Simulation summary

According to DD-RSH-CAM, interstitial Cu in Al8SbAs7 [F-43m] (an ordered alloy) has a distance between Cu and its nearest neighbor As in the +1 charge state of 2.49 Å.

According to DD-RSH-CAM, Cu on Ga's site in luzonite Ga3AlAs4 [P-43m] (an ordered alloy) has a distance between Cu and its nearest neighbor As in the 0 charge state of 2.40 Å, an off-centre displacement of the Cu atom at charge 0 of 0.10 Å, a distance between Cu and its nearest neighbor As in the -1 charge state of 2.43 Å, an off-centre displacement of the Cu atom at charge -1 of 0.01 Å, a distance between Cu and its nearest neighbor As in the -2 charge state of 2.39 Å and an off-centre displacement of the Cu atom at charge -2 of 0.00 Å.

According to DD-RSH-CAM, Cu incorporated on the Al sublattice in Ga$_7$AlAs$_8$ (gallium aluminum arsenide) [F$\bar{4}$3m, cubic] (ordered alloy) has a distance between Cu and its nearest neighbor As in the -1 charge state of 2.42 Å, an off-centre displacement of the Cu atom at charge -1 of 0.02 Å, a distance between Cu and its nearest neighbor As in the -2 charge state of 2.37 Å and an off-centre displacement of the Cu atom at charge -2 of 0.01 Å.